DFT results

DD-PBE0 on HSE06 geometries predicts that Ir at an interstitial site in hexagonal gallium nitride (charge +2, spin 1/2, about Cs symmetry, nucleus: Ga with 4 N at 1.92 to 1.96 Å, 5.45 Å from the atom with the most spin) (remark: this charge is never the stable one) has a nuclear quadrupole coupling constant (NQCC) of gallium-69 of -10.1 MHz and a net spin within the atom's Voronoi cell of 0.003 electrons.

DD-PBE0 on HSE06 geometries gives Ge on the Ga site neighboring Zn on the Ga site in monoclinic gallium(III) oxide (charge +1, spin 1/2, on the Ga site with 4 O at a mean 1.84 Å and the Ga site with 4 O at a mean 1.84 Å, about C1 symmetry, nucleus: Ga with 4 O at 1.82 to 1.87 Å, 3.23 Å from the atom with the most spin) (remark: the sign means little, as η is near 1) a nuclear quadrupole coupling constant (NQCC) of gallium-69 of 19.1 MHz.